DFT results

Bi2CsF7 [R-3m, #166] by DFT-HSE06 => computed band gap 5.91 eV